Calculated properties

1. monoclinic zirconium(IV) oxide (space group P2₁/c), (Mg_Zr–C_O) defect complex, charge -1, spin 1/2, on the O site with 3 Zr at a mean 2.09 Å, about C1 symmetry, nucleus: Zr with 6 O at 2.10 to 2.29 Å and 1 C at 2.38 Å, 2.38 Å from the atom with the most spin: DD-PBE0 on HSE06 geometries (remark: this charge is never the stable one; the isotropic part lacks core polarization) b(⁹¹Zr) (axial hf coupling, A∥ = a + 2b) -9.65 MHz
2. hafnium zirconate (space group Pc), (V_O–La_Hf) defect complex, polar orthorhombic phase, Hf and Zr in alternate (001) planes, charge -2, spin 1/2, on the O site with 2 Hf and 1 Zr at a mean 2.11 Å, about C1 symmetry, nucleus: Zr with 7 O at 2.00 to 2.29 Å, with the most spin: DD-PBE0 on HSE06 geometries (remark: hardly checked against measurements for such a metal; the orbital term is left out, and may be large; the isotropic part lacks core polarization) b(⁹¹Zr) (axial hf coupling, A∥ = a + 2b) -10.4 MHz